First-principles data

Within r²SCAN, K6Au4BrCl (space group I4/mmm) (remark: doubtful) is found to have an ε(0) of 8.9.

HfPd2Zn (space group P63/mmc) was studied in r²SCAN, where its density ρ equals 11.35 g cm⁻³, its mean nearest-neighbour (NN) spacing equals 2.633 Å, its lattice parameter along the a axis equals 4.259 Å, its c equals 8.509 Å and its mean distance d_avg of the 6 nearest atoms from the Zn site equals 2.571 Å.

Within GGA-PBEsol, NaRhS2 (space group No. 164) is found to have a θ_D^el of 367.4 K.

Within optB88-vdW, ScIn2 (space group No. 191) is found to have a calculated E_gap of 0.00 eV.

Within MS2, TiIr (space group No. 65) is found to have a density of states within about 0.2 eV of the Fermi energy of 0.647 states/eV per atom and a Fermi-surface average of v_F of 3.634 10⁵ m/s.

Ga4TiO8 (space group C2/m) was studied in r2SCAN+rVV10, where its V/N equals 11.1 A^3/atom.

Within HLE16, SrNiSO6 (space group No. 149) is found to have an effective mass of electrons of 2.88 m_0.

Within GGA-PBEsol, CaCu4P2 (space group No. 166) (-0.5% (0001) biaxial strain) is found to have a V/N of 14.3 A^3/atom.

Within r²SCAN, BaSrMgMoO6 (space group No. 216) (under 10 GPa pressure) is found to have a softest optical mode frequency at q = 0 (negative if unstable) of 11.49 cm⁻¹, an average high-frequency dielectric constant of 4.548, an orientationally averaged refractive index in the long-wavelength limit of 2.133 and an extraordinary minus ordinary refractive index of 0.000.

Within BLYP, Ti2AlN (space group No. 166) is found to have a density of states within about 0.2 eV of the Fermi energy of 0.516 states/eV per atom and a Fermi-surface average of v_F of 2.942 10⁵ m/s.

InGa2AlAs4 (space group No. 38) was studied in PET-OMat-S (machine-learned potential), where its softest optical mode frequency at q = 0 (negative if unstable) equals 38.73 cm⁻¹.

RuPtNiAl3 (space group No. 99) was studied in SevenNet-l3i5 (machine-learned potential), where its elastic tensor component C44 equals 47.77 GPa, its Poisson's ratio (Voigt–Reuss–Hill average) equals 0.396, its aggregate compressional wave velocity V_P equals 5.081 km s⁻¹, its isotropic aggregate V_S equals 2.110 km s⁻¹ and its θ_D^el equals 298.4 K.

Ca2Co3Cu (space group No. 166) (lattice fixed to that of Ca2Co3Au) was studied in GGA-PBEsol, where its net magnetic moment μ equals 0.58 μB/atom.

Within Stillinger-Weber (force field), Cd4ZnS4Se (space group R3m) is found to have a polycrystalline shear modulus in the Voigt-Reuss-Hill approximation of 40.23 GPa, an aggregate Young's modulus Y (VRH) of 99.78 GPa, an elastic tensor component C11 of 120.9 GPa, an elastic tensor component C12 of 36.91 GPa, an elastic tensor component C13 of 33.72 GPa and an elastic tensor component C33 of 125.1 GPa.

Zr2N (space group Pnnm) was studied in HSE (remark: doubtful: it includes the strain energy of another functional's geometry), where its ΔE (vs. P42/mnm phase) equals 0.03 meV atom⁻¹.

CaRhSi5 (space group No. 123) was studied in LDA, where its V/N equals 16.1 A^3/atom.